First-principles data

compound, symmetry, system, method, result
Cd2S4Si, #62, -, G0W0 from r2SCAN (with r2SCAN's spin-orbit coupling added), calculated spin-orbit-corrected G0W0 minimum direct gap 3.10 eV; calculated difference between the direct and fundamental band gaps (G0W0+SOC) 0.00 eV
O33Ta13, #12, -, HSE, calculated band gap 0.0 eV
AlZn, #194, face: (0 0 1), r2SCAN+rVV10, proportion of the equilibrium crystal habit covered by {0001} faces 8 %
Al2Cd3P8Si3, #7, (010) face, r2SCAN+rVV10, surface formation energy 0.8 J/m²